Computed values

When ordered Cs$_{0.75}$Rb$_{0.25}$Cl$_{0.25}$I$_{0.75}$ in R$\bar{3}$m (-2% isotropic strain within the (10$\bar{1}$0) plane) is calculated with MACE-MPA-0 (machine-learned potential), the volume is 45.4 Å3/atom.

We ran PBEsol on Ru$_{9}$Rh in P$\bar{6}$m2 and found that its volume is 13.3 Å3/atom.